DFT results

V15Al [Pm-3m, no. 221] by HSE06 hybrid DFT → electronic DOS in a window of about ±0.4 eV centered on the Fermi energy 1.044 states/eV per atom
Nb9Te17Se [Cm, no. 8] by HSE12 → electronic DOS in a window of about ±0.4 eV centered on the Fermi energy 0.310 states/eV per atom
Sr2RuGa6 [P-3, no. 147], point defect Hg_{Ga}, 1-in-18 replacement by HSEsol → electronic DOS in a window of about ±0.4 eV centered on the Fermi energy 0.325 states/eV per atom
TiTa4 [R-3m, no. 166] by r2SCAN+SOC → electronic DOS in a window of about ±0.4 eV centered on the Fermi energy 1.424 states/eV per atom